Simulation summary

crystal  symmetry  experiment  method  remark  result
LaEuO$_{3}$  No. 156  -  MACE-MPA-0 (machine-learned potential)  -  C44 50.63 GPa; Voigt-Reuss-Hill Poisson ratio ν$_{VRH}$ 0.342; polycrystalline longitudinal sound velocity 4.602 km s⁻¹; polycrystalline shear wave velocity 2.258 km s⁻¹; Debye temperature from elastic constants 300.1 K
Mn$_{2}$NiO$_{3}$  No. 164  -  rigid-ion Morse (force field)  -  C44 88.21 GPa; Voigt-Reuss-Hill Poisson ratio ν$_{VRH}$ 0.254; polycrystalline longitudinal sound velocity 6.710 km s⁻¹; polycrystalline shear wave velocity 3.856 km s⁻¹; Debye temperature from elastic constants 585.7 K
Zn$_{2}$PBr  No. 187  -  SevenNet-0 (machine-learned potential)  -  C44 24.74 GPa; Voigt-Reuss-Hill Poisson ratio ν$_{VRH}$ 0.360; polycrystalline longitudinal sound velocity 4.159 km s⁻¹; polycrystalline shear wave velocity 1.948 km s⁻¹; Debye temperature from elastic constants 230.5 K
ZrGeO$_{4}$  No. 119  -  MACE-MPA-0 (machine-learned potential)  -  C44 46.64 GPa; Voigt-Reuss-Hill Poisson ratio ν$_{VRH}$ 0.354; polycrystalline longitudinal sound velocity 6.948 km s⁻¹; polycrystalline shear wave velocity 3.303 km s⁻¹; Debye temperature from elastic constants 470.9 K
beta-MoSi$_{2}$  No. 180  -  PET-OMat-S (machine-learned potential)  -  C44 132.9 GPa
PbZnTe2  R-3m  -  PET-OMAD-S (machine-learned potential)  -  C44 21.31 GPa
NbMoCSi  No. 156  -  MACE-MPA-0 (machine-learned potential)  -  C44 80.27 GPa; Voigt-Reuss-Hill Poisson ratio ν$_{VRH}$ 0.358; polycrystalline longitudinal sound velocity 6.417 km s⁻¹; polycrystalline shear wave velocity 3.018 km s⁻¹; Debye temperature from elastic constants 429.9 K
HgNO3  R3m  -  MACE-MPA-0 (machine-learned potential)  doubtful: it relaxed to a cell whose proportions differ from the given one's by over 8%  C44 1.32 GPa; Voigt-Reuss-Hill Poisson ratio ν$_{VRH}$ 0.426; polycrystalline longitudinal sound velocity 2.233 km s⁻¹; polycrystalline shear wave velocity 0.800 km s⁻¹; Debye temperature from elastic constants 102.8 K
Hf$_{2}$SnSiO$_{8}$  No. 119  -  SevenNet-l3i5 (machine-learned potential)  -  C44 46.74 GPa; Voigt-Reuss-Hill Poisson ratio ν$_{VRH}$ 0.345; polycrystalline longitudinal sound velocity 6.314 km s⁻¹; polycrystalline shear wave velocity 3.074 km s⁻¹; Debye temperature from elastic constants 446.7 K
Ce2FeAlO6  P4/mmm  -  PET-OMat-S (machine-learned potential)  -  C44 86.60 GPa; Voigt-Reuss-Hill Poisson ratio ν$_{VRH}$ 0.176; polycrystalline longitudinal sound velocity 5.860 km s⁻¹; polycrystalline shear wave velocity 3.674 km s⁻¹; Debye temperature from elastic constants 535.6 K
Cu  -  C44 = 75 GPa (single crystal, 300 K)  PBEsol  -  C44 91.64 GPa
In$_{2}$Ga$_{2}$SSe$_{3}$  No. 156  -  PET-MAD-S 1.6+D3(BJ) (machine-learned potential)  -  C44 10.70 GPa